r²SCAN+rVV10 gives H_1 on clean MgO(100) a distance to the nearest O atom (at its lowest site) of 1.01 Å, a height above the clean surface's outermost atom (at its lowest site) of 1.14 Å, a Bader charge (at its lowest site) of 0.20 e and a magnitude of its Hirshfeld spin moment (at its lowest site) of 0.19 μB.
r²SCAN+rVV10 gives an adsorbed P monomer on clean HfO$_{2}$(-111) (monoclinic phase) a distance to the nearest O atom (at its lowest site) of 1.68 Å, a height above the clean surface's outermost atom (at its lowest site) of 1.48 Å, a Bader charge (at its lowest site) of 0.28 e and a magnitude of its Hirshfeld spin moment (at its lowest site) of 0.78 μB.
r²SCAN+rVV10 predicts that a single Cl adatom on bare rutile TiO2(110) (remark: depends on the slab's thickness) has a distance to the nearest O atom (at the easiest hop's saddle) of 2.35 Å, a height above the clean surface's outermost atom (at the easiest hop's saddle) of 0.95 Å, a Bader charge (at the easiest hop's saddle) of -0.29 e and a magnitude of its Hirshfeld spin moment (at the easiest hop's saddle) of 0.55 μB.